compound, symmetry, case, method, remark, formation energy E_f of the most favorable swap defect between two different elements [eV]
La2Ru2U, No. 15, -, DFT (r2SCAN), -, 1.06
InSc, No. 123, -, DFT (r2SCAN), -, 1.98
Fe3Pd8, No. 65, elements: metals, DFT (r2SCAN), -, 0.09
Fe6CoGe, R3m, elements: metals, DFT (r2SCAN), -, -0.16
Mn6GeSi, C2/m, elements: metals, DFT (r2SCAN), -, -0.01
Cu3SbTe4, No. 121, -, r2SCAN+rVV10, another defect is cheaper, 1.23
Hf4Fe4Ge7, I4/mmm, -, DFT (r2SCAN), -, 2.63
Co3RuSc4, No. 123, -, DFT (r2SCAN), -, 0.22